Calculated properties

crystal, space group, case, functional, remark, theoretical band gap E_g [eV], experimental value
ordered Si0.625Ge0.375, #215, -, r2SCAN, -, 0.7, -
roquesite (copper indium sulfide), -, "+2% equibiaxial strain in (001), other strain components zero", PBE+D3, -, 0.0, "unstrained CuInS2 (chalcopyrite, I-42d): band gap = 1.5 eV (298 K)"
GaNiZn2, #123, -, PW91, -, 0.0, -
SrPbTi2S6, P4/mmm, at 2 GPa, AM05, -, 0.0, -
HgZnCl4, -, sheet, LAK, -, 3.4, -
CdHgZn2Te4, Cm, -, HSE06@PBE, -, 1.0, -
cubic cesium lead fluoride, -, [111] axis strained uniaxially by +0.5%, LDA, -, 2.2, -
germanium monosulfide, -, "free-standing 2D crystal, both in-plane lattice constants changed by +0.5%", HSEsol, "doubtful: the k-points may have missed a band edge, or a crossing of bands", 2.5, -
La2MgO6W, #148, "+3.6% equibiaxial strain in (11-20), other strain components zero", r2SCAN, -, 0.3, -
BN2Sc, #156, -, PBE, -, 2.1, -
As4Sn3, #176, -, r2SCAN, -, 0.0, -
Al5NiTi2, #3, -, PW91, -, 0.0, -
HfLaNaO6Sn, #82, [110] axis strained uniaxially by -0.8%, PBE0@PBE, -, 7.0, -
GeHfO8Ta2, #25, -, optB88-vdW, -, 0.8, -
GeSiO4, Cmmm, "+1.5% uniaxial strain along [100], other dimensions held", GW (G₀W₀@PBE), -, 4.9, -
GeSb2STe3, -, sheet, HSE06, -, 0.6, -